DFT results

Formula; Space group; System; Method; Remark; Result; experiment
HfSiTe; -; freestanding sheet; optB88-vdW; -; lowest optical-branch frequency at the BZ center (negative for an imaginary mode) 54.47 cm⁻¹; -
AlB7P8; P-6m2; P = 2 GPa; PBE+D3(BJ); -; "unit cell dimension a 6.572 angstrom; unit-cell edge length c 6.506 angstrom; density ρ 2.392 g/cm^3; mean nearest-neighbour distance 1.877 angstrom; minimum first-shell coordination distance d_min of Al 2.101 angstrom; longest Al bond length in the first coordination shell 2.101 angstrom"; -
WPt; P4/mmm; under uniaxial strain of -1.5% in the [110] direction; EAM (force field); -; cell volume per atom 16.6 Å³ per atom; -
Ag2ZnO2; P21/c; -2% biaxial strain in the (100) plane; GGA-PBE; -; "E_strained − E_unstrained 3.439 meV atom⁻¹; ⟨σ∥⟩ (tension positive) -1.315 GPa"; -
Mo3Ir; Pm-3n; +2.4% biaxial strain in the (001) plane; GGA-PBEsol; -; "N(E) within ~0.2 eV of EF 1.227 states/eV per atom; E_strained − E_unstrained 30.86 meV atom⁻¹; ⟨σ∥⟩ (tension positive) 13.00 GPa"; -
Li3Bi; P63/mmc; uniaxial strain ∥ [0001]: -2.4%, transverse dimensions constant; PET-OMat-S (machine-learned potential); -; "E_strained − E_unstrained 2.691 meV atom⁻¹; uniaxial stress (tension positive) -1.764 GPa"; -
TiTaRu4; F-43m; with the lattice vectors of TiTaNi4; rSCAN; -; N(E) within ~0.2 eV of EF 0.953 states/eV per atom; -
CdMnSeTe; Cm; +1.5% uniaxial strain along [100]; HSE06; -; calculated band-gap energy 1.54 eV; -
Ni4ZnO5; Immm; -2.25% (001) biaxial strain, out-of-plane dimension fixed; PET-OMat-S (machine-learned potential); -; "E_strained − E_unstrained 13.06 meV atom⁻¹; ⟨σ∥⟩ (tension positive) -10.16 GPa"; -
TiAgGe; I4/mmm; -; PET-OMat-S (machine-learned potential); -; "G_Hill 44.77 GPa; Hill Young's modulus EH 118.1 GPa; elastic stiffness coefficient c11 155.3 GPa; elastic stiffness coefficient c12 113.7 GPa; elastic stiffness coefficient c13 68.34 GPa; elastic stiffness coefficient c33 170.1 GPa"; -
FePd; R-3m; -; PW91; -; net magnetic moment μ 1.58 Bohr magnetons per atom; FePd (disordered fcc, Fm-3m): saturation moment per atom 1.5 μB (298 K, atomically disordered)
Y3InN4; Cmmm; -; HSE06@PBE; -; calculated lowest direct band-gap energy E_dir 2.050 eV; -
ordered W0.75Mo0.25O3; I4mm; uniaxial strain ∥ [110]: +2%, transverse dimensions constant; LDA; doubtful: the gap is so narrow that the bands may be inverted; CBM effective mass 0.22 mₑ; -
PbGeO3; Pm-3m; -; HSE06; -; calculated lowest direct band-gap energy E_dir 2.971 eV; -
InGaAlN3; P3m1; -; GGA-PBEsol; -; lowest optical-branch frequency at the BZ center (negative for an imaginary mode) 91.99 cm⁻¹; -
ScGa2AlO6; R3; -; LDA; -; E_form -2.89 eV atom⁻¹; -